DFT results

When As on Sn's site in free-standing monolayer 1T-SnSe2 is calculated with HSE06 hybrid DFT (remark: such sites, shapes and spins missed their lab check), the net spin moment (charge -1) is 0.0 μB, the distance from the As atom to its nearest neighbour, Se (charge -1) is 2.70 Å and the Bader charge of the As atom (charge -1) is 0.74 e. When an O vacancy with added H near the interface of SiO2 on the polar faces of GaN (5.8 Å into the amorphous SiO2 from interface 1, the Ga face, (0001), of GaN against SiO2) is calculated with HSE06 hybrid DFT (remark: one site in one model), the net spin moment (charge state 0) is 1 μB, the length of the H atom's shortest bond, to Si (charge state 0) is 1.464 Å, the intrinsic atomic orbital (IAO) charge of the H atom (charge state 0) is -0.18 e and the largest Hirshfeld spin of one atom, on Si (charge state 0) is 0.67 μB. When near-interface Zn_Hf in an a-HfO2/a-InGaZnO4 stack (2.6 Å into the amorphous HfO2 from interface 2, at a site bonded to 6 O) is calculated with HSE06 hybrid DFT (remark: one site in one model), the net spin moment (charge state -2) is 0.00 μB, the length of the Zn atom's shortest bond, to O (charge state -2) is 1.948 Å and the intrinsic atomic orbital (IAO) charge of the Zn atom (charge state -2) is 1.52 e. We ran HSE06-D3(BJ) on r2SCAN+rVV10 geometries on one H atom on free-standing monolayer 1H-WSe2 with one Se vacancy in the upper face (where it lands from below) and found that its net spin moment is 1 μB, its size of the largest atomic moment that opposes the main one (in its PAW sphere) is 0.17 μB, its size of the largest atomic moment (in its PAW sphere) is 0.50 μB and its calculated gap between the filled and empty levels at Γ (in a periodic sheet of 80 atoms) is 1.11 eV. We ran r2SCAN meta-GGA on an extra Sr atom in amorphous Si2N2O (charge 0, mean over cells' lowest sites) (remark: a learned potential made the glass; the guest binds to a flaw of the glass in some cells) and found that its net spin moment is 0.0 μB. When defect complex of C_O and H near the interface of amorphous HfO2 on amorphous InGaZn4O7 (6.2 Å into the amorphous InGaZn4O7 from interface 1) is calculated with HSE06 hybrid DFT (remark: one site in one model), the net spin moment (charge state +5) is 0.00 μB. When a C dangling bond (backed by three C, a C on a Si site of the top layer) with added NH2 near the interface of SiO2 on the polar faces of 4H-SiC (model 4) (1.1 Å into the 4H-SiC from interface 1, the Si face, (0001), of 4H-SiC against SiO2) is calculated with HSE06 hybrid DFT (remark: one site in one model; the defect moves or rebonds away from this site; its depth differs with its charge), the net spin moment (charge state +1) is 1 μB and the largest Hirshfeld spin of one atom, on C (charge state +1) is 0.57 μB. When a Ge dangling bond (backed by two O and one Ge) with B in place of the Ge near the interface of GeO2 on Ge(001) (model 2) (1.2 Å into the amorphous GeO2 from interface 1) is calculated with HSE06 hybrid DFT (remark: one site in one model), the net spin moment (charge state +1) is 1 μB, the length of the B atom's shortest bond, to O (charge state +1) is 1.266 Å, the intrinsic atomic orbital (IAO) charge of the B atom (charge state +1) is 0.72 e and the largest Hirshfeld spin of one atom, on Ge (charge state +1) is 0.44 μB. We ran HSE06 hybrid DFT on the Ga vacancy-2H complex in the near-interface region of Al2O3 on GaN(0001) (0.8 Å into the GaN from interface 1, the Ga face, (0001), of GaN against Al2O3) (remark: one site in one model) and found that its net spin moment (charge state +2) is 1 μB and its largest Hirshfeld spin of one atom, on N (charge state +2) is 0.45 μB. We ran HSE06 hybrid DFT on interstitial oxygen near the interface between Al2O3 and Ge(001) (0.1 Å into the amorphous Al2O3 from interface 2, the lower (001) face of Ge against Al2O3, bonded to 1 Al + 2 Ge at charge 0, bonded to 2 Ge at charge -2) (remark: one site in one model; the defect moves or rebonds away from this site) and found that its net spin moment (charge state 0) is 0.00 μB, its length of the O atom's shortest bond, to Ge (charge state 0) is 1.814 Å and its intrinsic atomic orbital (IAO) charge of the O atom (charge state 0) is -0.78 e. We ran rev-vdW-DF2 on r2SCAN+rVV10 geometries on one H atom on suspended monolayer hexagonal BN with a 21.8° tilt boundary composed of pentagon and heptagon rings that has B–B bonds (the relaxed defect's two sides differ, and one is called the upper, where it lands from above) and found that its net spin moment is 1 μB. We ran HSE06 hybrid DFT on a V_N carrying 2 extra H atoms near the Si3N4 interface with the polar faces of GaN (1.4 Å into the GaN from interface 1, the Ga face, (0001), of GaN against Si3N4) (remark: one site in one model; the passivant doesn't stay bonded at the defect; its depth differs with its charge) and found that its net spin moment (charge state +3) is 0.00 μB. When an O-decorated As vacancy near the Al2O3 interface on the Ga-terminated GaAs(001) surface (1.7 Å into the GaAs from interface 1, the upper cation-terminated (001) face of GaAs against Al2O3) is calculated with HSE06 hybrid DFT (remark: one site in one model), the net spin moment (charge state 0) is 1 μB, the length of the O atom's shortest bond, to Ga (charge state 0) is 1.981 Å, the intrinsic atomic orbital (IAO) charge of the O atom (charge state 0) is -0.73 e and the largest Hirshfeld spin of one atom, on Ga (charge state 0) is 0.48 μB. We ran HSE06-D3(BJ) on r2SCAN+rVV10 geometries on a lone H atom on unsupported graphene having a 21.8° tilt boundary of pentagon-heptagon defects (at the transition state for passing through) (remark: bonds of the sheet break open) and found that its net spin moment is 1 μB. We ran HSE06 hybrid DFT on the Al2O3/Si(001) interface with As substituting the Si of a dangling bond backed by two Si and one O (0.6 Å into the Si from interface 2, the lower (001) face of Si against Al2O3) (remark: one site in one model) and found that its net spin moment (charge state 0) is 0.00 μB, its length of the As atom's shortest bond, to O (charge state 0) is 2.026 Å and its intrinsic atomic orbital (IAO) charge of the As atom (charge state 0) is 0.31 e. When defect complex of N_O and H near the interface of amorphous Al2O3 on amorphous InGaZnO4 (0.6 Å into the amorphous InGaZnO4 from interface 2) is calculated with HSE06 hybrid DFT (remark: one site in one model; the passivant doesn't stay bonded at the defect), the net spin moment (charge state +6) is 0.00 μB. We ran HSE06 hybrid DFT on missing O atom with S added, near the boundary of amorphous SiO2 on amorphous InGaZnO4 (1.6 Å into the amorphous SiO2 from interface 1) (remark: one site in one model) and found that its net spin moment (charge state +1) is 1 μB, its length of the S atom's shortest bond, to Si (charge state +1) is 2.209 Å, its intrinsic atomic orbital (IAO) charge of the S atom (charge state +1) is -0.02 e and its largest Hirshfeld spin of one atom, on S (charge state +1) is 0.73 μB. We ran HSE06 hybrid DFT on interstitial O near the interface of amorphous HfO2 on amorphous InGa3Zn2O8 (4.1 Å into the amorphous HfO2 from interface 2, bonded to 2 Hf + 1 O at charge 0, bonded to 5 Hf at charge -2) (remark: one site in one model; its depth differs with its charge) and found that its net spin moment (charge state -2) is 0.00 μB, its length of the O atom's shortest bond, to Hf (charge state -2) is 2.119 Å and its intrinsic atomic orbital (IAO) charge of the O atom (charge state -2) is -0.79 e. We ran HSE06 hybrid DFT on N substituting for O near the SiO2/Al0.25Ga0.75N interfaces on both polar faces (5.6 Å into the amorphous SiO2 from interface 1, the metal face, (0001), of Al0.25Ga0.75N against SiO2, at a site bonded to 2 Si) (remark: one site in one model) and found that its net spin moment (charge state +1) is 2 μB, its length of the N atom's shortest bond, to Si (charge state +1) is 1.883 Å, its intrinsic atomic orbital (IAO) charge of the N atom (charge state +1) is -0.30 e and its largest Hirshfeld spin of one atom, on N (charge state +1) is 1.62 μB. We ran HSE06+D3(BJ) on interstitial O near the interface of amorphous Al2O3 on monolayer MoS2 (0.4 Å into the monolayer MoS2 from interface 1, bonded to 1 S at charge 0, bonded to 2 Al + 1 H at charge -2) (remark: one site in one model; the defect moves or rebonds away from this site; its depth differs with its charge) and found that its net spin moment (charge state -2) is 0.00 μB, its length of the O atom's shortest bond, to H (charge state -2) is 0.955 Å and its intrinsic atomic orbital (IAO) charge of the O atom (charge state -2) is -0.82 e. We ran HSE06 hybrid DFT on a near-interface interstitial H atom in the HfO2-on-GaN(0001) stack (1.0 Å into the amorphous HfO2 from interface 1, the Ga face, (0001), of GaN against HfO2, bonded to 1 O at charge +1, bonded to 2 Hf at charge -1) (remark: one site in one model) and found that its net spin moment (charge state +1) is 0.00 μB, its length of the H atom's shortest bond, to O (charge state +1) is 0.978 Å and its intrinsic atomic orbital (IAO) charge of the H atom (charge state +1) is 0.36 e. When a near-interface Si vacancy in SiO2/Si(111) (7.8 Å into the Si from interface 2, at a site bonded to 4 Si) is calculated with HSE06 hybrid DFT (remark: one site in one model), the net spin moment (charge state +2) is 0.00 μB and the shortest distance across the vacancy, Si-Si (charge state +2) is 3.95 Å. When a Si dangling bond (backed by two Si and one Ge, a centre of the Pb family) with added S near the interface of SiO2 on Si0.75Ge0.25(001) coherently strained to Si (0.9 Å into the Si0.75Ge0.25 from interface 1) is calculated with HSE06 hybrid DFT (remark: one site in one model), the net spin moment (charge state 0) is 1 μB, the length of the S atom's shortest bond, to Si (charge state 0) is 2.033 Å, the intrinsic atomic orbital (IAO) charge of the S atom (charge state 0) is -0.36 e and the largest Hirshfeld spin of one atom, on S (charge state 0) is 0.46 μB. We ran HSE06 hybrid DFT on a near-interface interstitial H atom in the Al2O3-on-In0.5Ga0.5As(110) stack (0.2 Å into the amorphous Al2O3 from interface 2, the lower (110) face of In0.5Ga0.5As against Al2O3, bonded to 1 As at charge +1, bonded to 1 Al + 1 Ga at charge -1) (remark: one site in one model) and found that its net spin moment (charge state +1) is 0.00 μB, its length of the H atom's shortest bond, to As (charge state +1) is 1.510 Å and its intrinsic atomic orbital (IAO) charge of the H atom (charge state +1) is -0.03 e.